| Crystal | Space group | System | Theory | Remark | Result |
|---|---|---|---|---|---|
| Ni5In(100) | #65 | 7.3 Å thick film | r2SCAN | - | magnetic moment 0.46 μB/atom |
| K4H3F | #221 | - | r2SCAN | - | lattice parameter along the a axis 5.533 angstrom |
| MgScRhPd | #216 | - | vdW-DF3-opt1 | doubtful: it includes the strain energy of another functional's geometry | formation energy -0.85 eV atom⁻¹ |
| LaIr2CoAl4 | R-3m | Rh substituting for Ir, 1 in 8 | r²SCAN-L | - | density of states within about 0.4 eV of the Fermi energy 0.432 states/eV per atom |
| AgSn(100) | #87 | 10.6 Å thick film | PET-OMAD-S (machine-learned potential) | - | surface energy 0.66 J m-2 |
| Cd4HgO5 | I4/m | (001) surface, 7.1 Å film | N12 | doubtful: it includes the strain energy of another functional's geometry | surface energy 0.55 J m-2 |
| ThCuPO(100) | #129 | 7.7 Å thick film | r2SCAN | - | ionisation energy 3.23 eV |
| H2MnPO5 | P-1 | - | PBEsol | - | net spin magnetic moment per cell 16 μB; maximum site-projected spin moment 3.319 μB |
| Ni3Si(100) | #139 | 7.0 Å thick film | HSE03 | - | WF 4.74 eV |
| Y2InSn2(100) | #127 | 15.4 Å thick film | HISS | doubtful | density of states within about 0.2 eV of the Fermi energy 0.305 states/eV per atom |
| SrIrZnO5 | #15 | substitutional Cu on the Zn site (Cu_Zn), 1 out of 4 | PBEsol | doubtful | substitutional energy 1.52 eV |
| Pd4S | #114 | - | rSCAN | - | average volume per atom 14.9 A^3/atom |
| HfZr2S3Se3 | #8 | - | rev-vdW-DF2 | doubtful | electron effective mass m* 0.53 m_e |
| IrCoGe2 | #225 | - | LDA | - | magnetic moment 0.31 μB/atom |
| ordered ReS1.5Se0.5 | #2 | - | HSE06+D3(BJ) | - | calculated minimum direct band gap 1.695 eV; hole conductivity effective mass (directional harmonic mean) 1.189 m_e |
| Mg2AgPd3Al4 | P1 | - | PBEsol | - | average volume per atom 16.2 A^3/atom |